* AsSBr (P2_1/m, #11), atomically thin sheet, 3-layer stack: TASK electron affinity 4.40 eV
* (010) CsMgInAs2 surface (C2/m, #12), d_slab = 4.4 Å: N12-SX electron affinity 2.23 eV
* (11-20) ordered ZnS0.5Te0.5 surface (R3m, #160), d_slab = 6.1 Å: HSE06@PBE electron affinity 3.41 eV
* (11-20) CaSnTeO6 surface (P312, #149), d_slab = 5.3 Å: HSE06 electron affinity 4.73 eV